First-principles data

zinc-blende GaN (space group F-43m) by GFN1-xTB (tight binding) → energy difference ΔE with respect to the wurtzite phase -10.87 meV/atom
layered hexagonal AlN by GGA-PBEsol → energy difference ΔE with respect to the wurtzite phase 96.14 meV/atom